DFT results

NbHf₂ScO₈ (I4̄), neutral hafnium vacancy (4-fold site), 24-site supercell by r²SCAN → mean outward relaxation of the nearest neighbours around the defect 0.105 Å, maximum change in position of a host atom 0.192 Å